{"formula": "CdTe", "case": "As-on-Te substitution (As_Te), charge -1, atom: Cd with 1 As at 2.59 Å and 3 Te at 2.89 Å, 2.6 Å from the defect", "xc": "PBEsol ΔSCF on r²SCAN geometries", "remark": "such values missed their lab check, which had only other elements", "ΔEB(Cd 3d) relative to the perfect crystal [eV]": -0.53}